DFT results

C11b TaNi₂ (under 5 GPa) was studied in PBE, where its computed band gap equals 0.00 eV.
Within PBE, δ′-Ti2N (I41/amd) (-1% biaxial strain in the (100) plane) is found to have a computed band gap of 0.00 eV.